Q: What does r²SCAN+rVV10 give for EtOH adsorbed on TiN(111), with a full layer of F in the places of the next N (coverage 1.08 per nm², intact) (remark: an idealized termination)?
A: The shortest nonbonded distance from O of the adsorbed species to Ti of the substrate surface is 3.57 angstrom.